DFT results

[r²SCAN] Ga6Sc5Zr5(011) surface (Amm2, #38): surface energy = 1.7 J/m²
[r²SCAN+rVV10] Li2MnBr6 (R-3), (0001) surface: surface energy = 0.1 J/m²
[r²SCAN] popovite (As2Cu5O10), (111) facet: surface energy = 0.6 J/m²
[r²SCAN] In15O40Pb8Sc(010) surface (Cm, #8): surface energy = 0.8 J/m²
[r²SCAN] GeHfNb(210) surface (Pnma, #62): surface energy = 2.0 J/m²
[LDA] Hf4GaAlC2 (P-6m2), (0001) surface: surface energy = 2.1 J/m²
[r²SCAN] Sr3Pt2Cu (Pnma), (101) surface: surface energy = 0.6 J/m²
[r²SCAN+rVV10] wurtzite magnesium sulfide(21-30) surface (P6_3mc, #186): surface energy = 0.8 J/m²
[r²SCAN] ErGeRh(101) surface (Pnma, #62): surface energy = 1.3 J/m²
[r²SCAN] LaPd2Al2 (P4/nmm), (100) surface: surface energy = 1.3 J/m²
[r²SCAN] NbPt3(10-1) surface (P2_1/m, #11): surface energy = 2.1 J/m²
[r²SCAN] Mg4Ag5In (P4/mmm), (001) surface: surface energy = 0.9 J/m²
[r²SCAN] Al3AuNb2(11-20) surface (P6_3/mmc, #194): surface energy = 2.0 J/m²
[r²SCAN] B4MoTi3(101) surface (Pm, #6): surface energy = 3.3 J/m²
[r²SCAN] AuLaPd2(112) surface (Pmma, #51): surface energy = 1.1 J/m²
[RPBE] Ni5B2 (C2/c), (11-3) surface, no spin: surface energy = 2.2 J/m²
[r²SCAN] ordered Ba0.5Ca0.5MgPF(104) surface (P4/nmm, #129): surface energy = 0.6 J/m²
[r²SCAN+rVV10] CuSc3Si2(102) surface (Pnma, #62): surface energy = 1.7 J/m²
[r²SCAN] Co4La3Si4(310) surface (I-43m, #217): surface energy = 1.5 J/m²
[r²SCAN] Au2BaPd3(20-21) surface (P6/mmm, #191): surface energy = 1.1 J/m²
[r²SCAN] Ir2Ti2Y(104) surface (I4/mmm, #139): surface energy = 1.9 J/m²
[r²SCAN+rVV10] CuKTe2Zn(001) surface (I-4m2, #119): surface energy = 0.3 J/m²
[r²SCAN] CoFeGe4(010) surface (Cmmm, #65): surface energy = 1.2 J/m²
[r²SCAN] NbZn5(131) surface (Cmmm, #65): surface energy = 1.5 J/m²
[r²SCAN] AlPtZr4(101) surface (I422, #97): surface energy = 1.8 J/m²
[r²SCAN+rVV10] La3Ga4Ge4 (Immm), (114) surface: surface energy = 0.8 J/m²
[r²SCAN] La2MgPtO6 (P21/c), (10-1) surface: surface energy = 1.6 J/m²
[r²SCAN] Ni2Si2Th(102) surface (I4/mmm, #139), treated as non-magnetic: surface energy = 1.7 J/m²
[r²SCAN] CaGaZn3(102) surface (I4mm, #107): surface energy = 1.0 J/m²
[r²SCAN] PtRe2Ti3(001) surface (P4/mmm, #123): surface energy = 2.3 J/m²
[r²SCAN+rVV10] BeO3Sr2(100) surface (Cmce, #64): surface energy = 1.1 J/m²
[r²SCAN] Pd6InBi (P4/mmm), (111) surface: surface energy = 1.3 J/m²